{"formula": "BaLa2O2", "sg": "I4/mmm", "case": "+1% biaxial strain in the (110) plane", "xc": "optPBE-vdW", "DOS within ~0.2 eV of E_F [states/eV per atom]": 1.054, "energy difference ΔE with respect to the unstrained lattice [meV atom⁻¹]": 1.027, "average in-plane normal stress (+ tensile, − compressive) [GPa]": 0.575}
{"formula": "D019 WCo3", "sg": "P63/mmc", "case": "+1.6% biaxial strain in the (10-10) plane, other dimensions held", "xc": "DFT (PBEsol)", "remark": "doubtful", "energy difference ΔE with respect to the unstrained lattice [meV atom⁻¹]": 12.15}
{"formula": "HgAs2", "sg": "Pna21, No. 33", "xc": "DFT (r2SCAN)", "electron effective mass [m₀]": 0.12}
{"formula": "C6H3F3", "sg": "C2/c", "case": "at 4.5 GPa", "xc": "HSE12", "calculated energy gap [eV]": 5.58}
{"formula": "C12O12Ru4S4", "sg": "I-43m, No. 217", "xc": "r2SCAN+rVV10", "remark": "doubtful", "hole effective mass (harmonic mean over directions) [m₀]": 7.446}
{"formula": "GdVO4", "sg": "I41/amd", "xc": "DFT (PBEsol)", "electron effective mass [m₀]": 1.03}
{"formula": "AlNi", "sg": "C2/m, No. 12", "case": "+3% (001) biaxial strain, out-of-plane dimension fixed", "xc": "DFT-LDA", "DOS within ~0.2 eV of E_F [states/eV per atom]": 0.454}
{"formula": "Au3Cd4", "sg": "Immm", "xc": "DFT (PBEsol)", "E_f [eV atom⁻¹]": -0.15}
{"formula": "wurtzite cadmium sulphide", "case": "[0001]–[11-20] shear strain: +3%", "xc": "DFT (PBEsol)", "energy difference ΔE with respect to the unstrained lattice [meV atom⁻¹]": 1.048, "shear stress component [GPa]": 0.449}
{"formula": "Mg2Cd2SSe2Te", "sg": "Amm2, No. 38", "xc": "DFT (PBEsol)", "hole effective mass (harmonic mean over directions) [m₀]": 0.331}
{"formula": "MgCuHfO4", "sg": "Imma", "xc": "DFT (PBEsol)", "net magnetic moment μ [μ_B/atom]": 0.14}
{"formula": "La2YSbAs", "sg": "Pmc21, No. 26", "xc": "DFT (PBEsol)", "atomic volume [Å³ per atom]": 28.2}
{"formula": "Pb3MgTeSSe2", "sg": "C2/m", "xc": "MACE-MPA-0 (machine-learned potential)", "isotropic shear modulus μ (Hill approximation) [GPa]": 9.83, "Young's modulus E in the Hill approximation [GPa]": 27.35, "Poisson's ratio (Hill)": 0.391, "v_L (polycrystal) [km s⁻¹]": 2.800, "aggregate shear-wave velocity V_S [km s⁻¹]": 1.186, "Debye temperature Θ_D from the average sound velocity [K]": 130.5}
{"formula": "LiRhSi2", "sg": "P4/nmm, No. 129", "xc": "PBEsol+DMFT", "maximum dynamically screened moment of a d shell in the paramagnetic state [μB]": 0.036, "largest instantaneous d-electron local moment [μB]": 1.117, "mass enhancement m*/m": 1.027}
{"formula": "LaAgOSe", "sg": "P4/nmm, No. 129", "xc": "QSGW", "calculated energy gap [eV]": 2.74}
{"formula": "Ca2NiN2", "sg": "I4/mmm, No. 139", "case": "[001]–[110] shear strain: +3.6%", "xc": "HSEsol", "largest on-site spin moment [μB]": 1.234}